First-principles data

compound	symmetry	method	remark	energy of mixing from Cs2PbCdBr6 and Cs2PbCdCl6 in the P4/mmm structure [meV/atom]
Cs2PbCdBrCl5	Pmmm	SevenNet-0 (machine-learned potential)	doubtful: the cell and its end members may not have kept one structure	-3.451
orthorhombic Cs2PbCdBr3Cl3	Pmmm, No. 47	DFT-LDA	doubtful: it includes the strain energy of another functional's geometry	-2.002